First-principles data

r²SCAN+D3(BJ)-ATM gives Au_{In} (site 1 of 2) in bixbyite indium(III) oxide [No. 206] (1 in 16) a net spin magnetization integrated over the cell of 2 Bohr magnetons and a largest on-site spin moment of 0.904 Bohr magnetons.
BEEF-vdW predicts that Br substituting for I (next to 3 Mg) in Mg2VI6 [P-1] (1 in 24) has a net spin magnetization integrated over the cell of 12 Bohr magnetons and a largest on-site spin moment of 2.681 Bohr magnetons.
rMS-RPBEl predicts that neutral V_{O} (site 1 of 2) in Ba₂CuBiO₆ [No. 139] (40-atom cell) has a net spin magnetization integrated over the cell of 0.059 Bohr magnetons and a largest on-site spin moment of 0.008 Bohr magnetons.
TM predicts that a neutral I vacancy (site 2 of 3) in Na4AgI5 [R-3m] (30-atom cell) (remark: doubtful) has a net spin magnetization integrated over the cell of 0.125 Bohr magnetons and a largest on-site spin moment of 0.003 Bohr magnetons.
r²SCAN predicts that a neutral Tl vacancy in LiTl2SbCl6 [C2/m] (30-atom cell) has a net spin magnetization integrated over the cell of 1 Bohr magnetons and a largest on-site spin moment of 0.206 Bohr magnetons.
r²SCAN+D3(BJ) gives neutral V_{Ba} in Li₃Ba₂NbN₄ [No. 15] (60-atom cell) a net spin magnetization integrated over the cell of 2 Bohr magnetons and a largest on-site spin moment of 0.340 Bohr magnetons.
r²SCAN gives Mn_{Ta} in tantalum phosphide [No. 109] (1 in 18) (remark: doubtful: the moment doesn't fit the electron count, so bands are partly filled on this k-mesh) a net spin magnetization integrated over the cell of 2.683 Bohr magnetons and a largest on-site spin moment of 3.396 Bohr magnetons.
AM05 predicts that S_{Sb} in RaCa₂Sb₂ [No. 164] (1 in 12) (remark: doubtful: the moment doesn't fit the electron count, so bands are partly filled on this k-mesh) has a net spin magnetization integrated over the cell of 0.787 Bohr magnetons and a largest on-site spin moment of 0.020 Bohr magnetons.
r²SCAN+D3(BJ) gives As_{O} in AgNCO [No. 11] (1 in 8) a net spin magnetization integrated over the cell of 1 Bohr magnetons and a largest on-site spin moment of 0.119 Bohr magnetons.
LDA gives Bi_{Zr} in monoclinic zirconium dioxide (1 in 16) a net spin magnetization integrated over the cell of 0.991 Bohr magnetons and a largest on-site spin moment of 0.178 Bohr magnetons.
MS2 predicts that Cr_{Ge} (site 1 of 2) in SnGe₂Si₃N₈ [No. 6] (1 in 4) has a net spin magnetization integrated over the cell of 2 Bohr magnetons and a largest on-site spin moment of 1.781 Bohr magnetons.
r²SCAN gives neutral V_{Ga} (8-fold site) in FeCo₄Ga₃ [No. 123] (32-atom cell) (remark: doubtful) a net spin magnetization integrated over the cell of 21.22 Bohr magnetons.
HSE06+SOC gives S substituting for I in Cs2TeI6 [Fm-3m] (1 in 24) (remark: doubtful: the moment doesn't fit the electron count, so bands are partly filled on this k-mesh) a net spin magnetization integrated over the cell of 0.673 Bohr magnetons, a largest on-site spin moment of 0.204 Bohr magnetons and a highest atom-resolved orbital moment m_L in absolute value of 0.056 Bohr magnetons.
GGA-PBEsol gives a neutral Ga-on-Sb antisite (site 2 of 2) in Ga3Al3As4Sb2 [Pmm2] (24-atom cell) (remark: doubtful) a net spin magnetization integrated over the cell of 0.462 Bohr magnetons and a largest on-site spin moment of 0.065 Bohr magnetons.
BEEF-vdW gives Ir_{V} in scheelite-type lutetium orthovanadate [No. 88] (1 in 4) a net spin magnetization integrated over the cell of 1.999 Bohr magnetons and a largest on-site spin moment of 1.068 Bohr magnetons.
r²SCAN gives neutral V_{Rh} in LiZrRhSn [No. 216] (32-atom cell) a net spin magnetization integrated over the cell of 1 Bohr magnetons and a largest on-site spin moment of 0.070 Bohr magnetons.